Computed values

Fm-3m AcH2(111) on Cmc21 K2S3(110)
functional: r²SCAN+rVV10
remark: this method failed a lab check: work of separation
work of separation: 1.87 J/m²

F-43m CdS(110)/R-3m NaYS2(10-14) interface
functional: r²SCAN+rVV10 with HSE06 band edges
valence offset (film less substrate): 0.40 eV
conduction offset (film less substrate): -0.67 eV

Fm-3m SrTe(100)/F-43m SiGe(110) interface
functional: r²SCAN+rVV10 with HSE06 band edges
valence offset (film less substrate): -0.87 eV
conduction offset (film less substrate): 0.32 eV

Pnma SrNbO3(100) on top of I41/amd Sn(100)
functional: r²SCAN+rVV10
work of separation: 1.89 J/m²
shortest distance across: 2.92 Å
contact potential: -0.70 eV

TiAl3/Ge(001) Schottky contact
functional: DFT-r2SCAN
interface energy: 0.96 J/m²

P-31m Ta2N(0001) on top of F-43m InSb(111)A
functional: r²SCAN+rVV10
shortest distance across: 2.75 Å

CuAlP2Se6 (2L)
functional: r²SCAN+rVV10
normal stiffness: 54.7 GPa/nm
shear stiffness: 13.6 GPa/nm
gap between the layers' outermost nuclei: 3.335 Å

R-3m Ti8C5(01-12)/Fm-3m MgO(100) contact
functional: r²SCAN+rVV10 with HSE06 band edges
remark: this method failed a lab check: a barrier's change between two metals on one substrate
electron barrier: 2.30 eV
hole barrier: 4.39 eV

GeBi2Te4/Cu2WS4 vdW heterojunction
functional: r²SCAN+rVV10 with HSE06 band edges
remark: this method failed a lab check: barrier for holes
hole barrier from the lower sheet into the upper: -0.939 eV

YAu/Ge(001) Schottky contact
functional: r²SCAN with HSE06 band edges
remark: this method failed its lab check
electron barrier: 0.34 eV
hole barrier: 0.31 eV

a-Al0.7Zr0.3O1.65/GaN insulator-semiconductor interface
functional: r²SCAN with hybrid band edges
remark: a learned potential made the glass; this method failed a lab check: barrier for electrons
electron barrier: 2.257 eV

InxAl1−xP (x = 0.9375)–InAs1−xPx (x = 0.5625) heterointerface on a (110) InP substrate
functional: HSE06 with spin–orbit coupling
electron barrier from the first layer into the second: -0.215 eV
hole barrier from the first layer into the second: -0.333 eV
calculated first layer's gap: 1.468 eV
calculated second layer's gap: 0.919 eV